First-principles data

crystal; case; method; remark; result
amorphous SiO2 with 4.1 OH per 100 Å² of surface; "reaction O-H* + HfCl4 → O-HfCl3* + HCl at a full inhibitor layer of phenylphosphonic acid (bound by PhPO3H2 + OH* → PC6H6O3* + H2O; 3.4 per nm²), less one molecule per cell,, 10 Pa gas pressure, 1.45 nm² cell"; transition-state theory on r2SCAN+rVV10; "not checked against measurements; one patch of a glass that a learned potential made; the slab has a lower form; with estimated vibrations"; "lg(r_net / s⁻¹) per site, competing pathways excluded, T = 150 °C -4.7; lg(r_net / s⁻¹) per site, competing pathways excluded, T = 250 °C -1.3; lg(r_net / s⁻¹) per site, competing pathways excluded, T = 350 °C 1.0"
clean W(110); "reaction C4H7O* → C3H7* + CO* at a full inhibitor layer of butanoic acid (bound by nPrCOOH → C4H7O* + O* + ½ H2; 4.0 per nm²), 1.48 nm² periodic slab model"; transition-state theory on r2SCAN+rVV10; "this method missed its lab check on layers' densities and losses; faster ways of decomposing weren't searched; the product can fall back, so it assumes a further step that takes 1 s; the products may lie far above their lowest places; with estimated vibrations"; lg(r_net / s⁻¹) per site, competing pathways excluded, T = 150 °C -19.9
amorphous HfO2 with 6.7 OH per nm²; "reaction O-H* + HfCl4 → O-HfCl3* + HCl at a full inhibitor layer of octylphosphonic acid (bound by OctPO3H2 + OH* → PC8H17O3* + H* + H2O; 5.0 per nm²), 1.19 nm² cell, gas at 10 Pa"; transition-state theory on r2SCAN+rVV10; "not checked against measurements; a surface atom is drawn up, over an unknown barrier; from a constrained structure, not a true saddle; one patch of a glass that a learned potential made; the final products' energy is unknown; the reference layer relaxed to a lower form; with estimated vibrations"; "lg(r_net / s⁻¹) per site, competing pathways excluded, T = 150 °C -59.8; lg(r_net / s⁻¹) per site, competing pathways excluded, T = 250 °C -48.6; lg(r_net / s⁻¹) per site, competing pathways excluded, T = 350 °C -41.0"
bare TiN(100); "reaction [C5H7O2]* + Ru(cymene)(chd) → [C5H7O2]Ru(cymene)* + chd (Ru(cymene)(chd) = (1,3-cyclohexadiene)(p-cymene)ruthenium) at a full inhibitor layer of acetylacetone (enol) (bound by Hacac → C5H7O2* + ½ H2; 3.4 per nm²), 1.78 nm² cell, gas at 10 Pa"; transition-state theory on rev-vdW-DF2//r2SCAN+rVV10; "not checked against measurements; from a constrained structure, not a true saddle; its electronic state is in doubt; the final products' energy is unknown; with estimated vibrations"; "lg(r_net / s⁻¹) per site, competing pathways excluded, T = 150 °C -62.0; lg(r_net / s⁻¹) per site, competing pathways excluded, T = 250 °C -50.7; lg(r_net / s⁻¹) per site, competing pathways excluded, T = 350 °C -42.9"
clean Ru(0001); "reaction Ru(tmm)(CO)3 → C7H5O3Ru* + H* (by C-H scission; Ru(tmm)(CO)3 = tricarbonyl(trimethylenemethane)ruthenium) at a full inhibitor layer of FC6H4NH2 (bound by FC6H4NH2 → C6H5NF* + ½ H2; 2.5 per nm²), 10 Pa gas pressure, 1.57 nm² cell"; transition-state theory on rev-vdW-DF2//r2SCAN+rVV10; "not checked against measurements; assumes that the H is carried off; from a constrained structure, not a true saddle; the top may be a constrained point on the way into the layer; with estimated vibrations"; "lg(r_net / s⁻¹) per site, competing pathways excluded, T = 150 °C -13.4; lg(r_net / s⁻¹) per site, competing pathways excluded, T = 250 °C -11.1; lg(r_net / s⁻¹) per site, competing pathways excluded, T = 350 °C -9.5"
bare Cu(111); "reaction Ir(MeCp)(chd) → Ir(chd)* + MeCp* (Ir(MeCp)(chd) = (1,3-cyclohexadiene)(methylcyclopentadienyl)iridium) at a full inhibitor layer of aniline (bound by aniline → C6H6N* + ½ H2; 5.4 per nm²), less one molecule per cell,, 1.48 nm² cell, gas at 10 Pa"; transition-state theory on optB88-vdW//r2SCAN+rVV10; "not checked against measurements; a surface atom is drawn up, over an unknown barrier; from a constrained structure, not a true saddle; the final products' energy is unknown; the inhibitors move aside, over an unknown barrier; with estimated vibrations"; "lg(r_net / s⁻¹) per site, competing pathways excluded, T = 150 °C -27.0; lg(r_net / s⁻¹) per site, competing pathways excluded, T = 250 °C -22.0; lg(r_net / s⁻¹) per site, competing pathways excluded, T = 350 °C -18.6"
amorphous Al2O3 with 7.2 OH per 100 Å² of surface; "reaction [C2H5S2]* + MoCl5 → Cl* + [C2H5S2]MoCl4 at a full inhibitor layer of 1,2-ethanedithiol (bound by ethanedithiol + OH* → C2H5S2* + H2O; 2.7 per nm²), 10 Pa gas pressure, 1.11 nm² cell"; transition-state theory on HSE06-D3(BJ)//r2SCAN+rVV10; "not checked against measurements; an unconfirmed saddle; one patch of a glass that a learned potential made; the separated products may be too high; the slab has a lower form; with estimated vibrations"; "lg(r_net / s⁻¹) per site, competing pathways excluded, T = 250 °C 4.1; lg(r_net / s⁻¹) per site, competing pathways excluded, T = 550 °C 4.0"
non-crystalline Si3N4 with 4.3 surface NH2 and 4.3 surface NH per square nanometer; "reaction N-H* + Hf(NMe2)4 → N-Hf(NMe2)3* + HNMe2 (Hf(NMe2)4 = tetrakis(dimethylamido)hafnium) at a full inhibitor layer of pinacolborane (bound by HBpin + H* → BC6H12O2* + H2; 1.7 per nm²), less one molecule per cell,, 10 Pa gas pressure, 1.16 nm² cell"; transition-state theory on HSE06-D3(BJ)//r2SCAN+rVV10; "not checked against measurements; crowded by its periodic images; its edge-sharing tetrahedra may be unusually reactive; one patch of a glass that a learned potential made; the slab has a lower form; with estimated vibrations"; "lg(r_net / s⁻¹) per site, competing pathways excluded, T = 150 °C 4.0; lg(r_net / s⁻¹) per site, competing pathways excluded, T = 250 °C 2.2; lg(r_net / s⁻¹) per site, competing pathways excluded, T = 350 °C 0.6"
bare Pt(111); "reaction Ru(tmm)(CO)3 → C7H5O3Ru* + H* (by C-H scission; Ru(tmm)(CO)3 = tricarbonyl(trimethylenemethane)ruthenium) at a full inhibitor layer of 3-hexyne (bound by hexyne → C6H9* + ½ H2; 3.0 per nm²), less one molecule per cell,, 1.67 nm² cell, gas at 10 Pa"; transition-state theory on rev-vdW-DF2//r2SCAN+rVV10; "not checked against measurements; assumes that the H is carried off; with estimated vibrations"; "lg(r_net / s⁻¹) per site, competing pathways excluded, T = 150 °C -5.7; lg(r_net / s⁻¹) per site, competing pathways excluded, T = 250 °C -5.0; lg(r_net / s⁻¹) per site, competing pathways excluded, T = 350 °C -4.5"
clean Rh(111); "reaction C5H14NSi* → CH2* + C4H12NSi* at a full inhibitor layer of (dimethylamino)trimethylsilane (bound by SiMe3(NMe2) → SiC5H14N* + ½ H2; 2.0 per nm²), 0.99 nm² periodic slab model"; transition-state theory on r2SCAN+rVV10; "this method missed its lab check on layers' densities and losses; faster ways of decomposing weren't searched; r2SCAN+rVV10's magnetism here may be an artefact; the product can fall back, so it assumes a further step that takes 1 s; the products may lie far above their lowest places; with estimated vibrations"; "lg(r_net / s⁻¹) per site, competing pathways excluded, T = 150 °C 5.2; lg(r_net / s⁻¹) per site, competing pathways excluded, T = 250 °C 4.1; lg(r_net / s⁻¹) per site, competing pathways excluded, T = 350 °C 3.4; lg(r_net / s⁻¹) per site, competing pathways excluded, T = 450 °C 2.8"
Cu2O(100) with 5.6 bridging OH per 100 Å² (model for the native oxide on copper); "reaction O-[C4H12NSi]* + HfCl4 → O-HfCl3* + [C4H12NSi]Cl at a full inhibitor layer of bis(dimethylamino)dimethylsilane (bound by SiMe2(NMe2)2 + H* → SiC4H12N* + C2H7N; 1.4 per nm²), less one molecule per cell,, 10 Pa gas pressure, 1.43 nm² cell"; transition-state theory on HSE06-D3(BJ)//r2SCAN+rVV10; "not checked against measurements; with estimated vibrations"; "lg(r_net / s⁻¹) per site, competing pathways excluded, T = 150 °C -13.6; lg(r_net / s⁻¹) per site, competing pathways excluded, T = 250 °C -8.5; lg(r_net / s⁻¹) per site, competing pathways excluded, T = 350 °C -5.0"
disordered RuO2 layer on Ru(0001), with 3.8 OH per nm² (a model of ruthenium's native oxide); "reaction CoCp2 → C10H9Co* + H* (by C-H scission, and then H2O leaves to the gas, taking the surface's OH with it; CoCp2 = bis(cyclopentadienyl)cobalt), 1.57 nm² cell, gas at 10 Pa"; transition-state theory on optB88-vdW//r2SCAN+rVV10; "r2SCAN+rVV10 missed its lab check on sticking probabilities; an upper limit; crowded by its periodic images; its electronic state is in doubt; one patch of a glass that a learned potential made; the adsorbed molecule is an ion"; "lg(r_net / s⁻¹) per site, competing pathways excluded, T = 150 °C -3.9; lg(r_net / s⁻¹) per site, competing pathways excluded, T = 250 °C -0.9; lg(r_net / s⁻¹) per site, competing pathways excluded, T = 350 °C 1.2; lg(r_net / s⁻¹) per site, competing pathways excluded, T = 450 °C 2.7"
Si(110) covered by a monolayer of hydrogen (one atom bound to each uppermost Si); reaction Si-H* + HfCp(NMe2)3 → Si-Hf(NMe2)3* + CpH (HfCp(NMe2)3 = (cyclopentadienyl)tris(dimethylamido)hafnium), 10 Pa gas pressure, 1.25 nm² cell; transition-state theory on r2SCAN+rVV10; "this method missed its lab check on sticking probabilities; with estimated vibrations"; "lg(r_net / s⁻¹) per site, competing pathways excluded, T = 150 °C -24.5; lg(r_net / s⁻¹) per site, competing pathways excluded, T = 250 °C -20.3; lg(r_net / s⁻¹) per site, competing pathways excluded, T = 350 °C -17.5; lg(r_net / s⁻¹) per site, competing pathways excluded, T = 450 °C -15.4"
Si0.5Ge0.5(100), with OH on each dimer's Si and H on its Ge, on alternate sides of the row; "reaction Ge-H* + Ru(EtCp)2 → Ge-Ru(EtCp)* + EtCpH (Ru(EtCp)2 = bis(ethylcyclopentadienyl)ruthenium) at a full inhibitor layer of (dimethylamino)trimethylsilane (bound by SiMe3(NMe2) + H* → SiC3H9* + C2H7N; 3.3 per nm²), less one molecule per cell,, 1.22 nm² cell, gas at 10 Pa"; transition-state theory on rev-vdW-DF2//r2SCAN+rVV10; "not checked against measurements; a higher saddle may lie on the way; from a constrained structure, not a true saddle; one random arrangement of the alloy; the separated products may be too high; with estimated vibrations"; "lg(r_net / s⁻¹) per site, competing pathways excluded, T = 150 °C -35.0; lg(r_net / s⁻¹) per site, competing pathways excluded, T = 250 °C -28.5; lg(r_net / s⁻¹) per site, competing pathways excluded, T = 350 °C -24.0"
a-MoO3 with 4.1 OH/nm² (Mo native oxide model); "reaction Ru(tmm)(CO)3 → Ru(tmm)(CO)2* + CO (Ru(tmm)(CO)3 = tricarbonyl(trimethylenemethane)ruthenium) at a full inhibitor layer of pyridine (bound by pyridine → C5H4N* + H*; 2.0 per nm²), less one molecule per cell,, 10 Pa gas pressure, 1.46 nm² cell"; transition-state theory on r2SCAN+rVV10; "not checked against measurements; from a constrained structure, not a true saddle; one patch of a glass that a learned potential made; with estimated vibrations"; "lg(r_net / s⁻¹) per site, competing pathways excluded, T = 150 °C -12.9; lg(r_net / s⁻¹) per site, competing pathways excluded, T = 250 °C -10.3; lg(r_net / s⁻¹) per site, competing pathways excluded, T = 350 °C -8.6"
wurtzite CoO(0001) with 5.7 bridging OH per nm² (a model of native cobalt oxide); "reaction O-[C6H11]* + Hf(NMe2)4 → O-Hf(NMe2)3* + [C6H11]NMe2* (Hf(NMe2)4 = tetrakis(dimethylamido)hafnium) at a full inhibitor layer of 3-hexyne (bound by hexyne + H* → C6H11*; 2.8 per nm²), 10 Pa gas pressure, 1.40 nm² cell"; transition-state theory on HSE06-D3(BJ)//r2SCAN+rVV10; "not checked against measurements; from a constrained structure, not a true saddle; other bonds change too; the final products' energy is unknown; with estimated vibrations"; "lg(r_net / s⁻¹) per site, competing pathways excluded, T = 150 °C -48.9; lg(r_net / s⁻¹) per site, competing pathways excluded, T = 250 °C -40.6; lg(r_net / s⁻¹) per site, competing pathways excluded, T = 350 °C -34.9"